Simulation summary

orthorhombic MgNiTh2N4 (space group Pmm2) (shear strain of +1.5% between the [001] and [100] directions) was studied in PBEsol, where its DOS near E_F (about ±0.2 eV) equals 0.252 states/eV per atom, its ΔE vs. the undeformed cell equals 0.370 meV atom⁻¹ and its shear stress σ_s equals 0.546 GPa.

Within PET-OMAD-S (machine-learned potential), tetragonal Li2MgSnSe4 (space group I-4) is found to have a second-order elastic constant C44 of 18.00 GPa, an isotropic Poisson ratio (VRH) of 0.328, a v_L (polycrystal) of 3.503 km s⁻¹, a S-wave velocity of the polycrystalline material of 1.771 km s⁻¹ and a Debye temperature from elastic wave velocities of 201.1 K.